First-principles data

## La2RhIn8 in P4/mmm, No. 123
DFT-PBEsol results
heat of formation: -0.52 eV atom⁻¹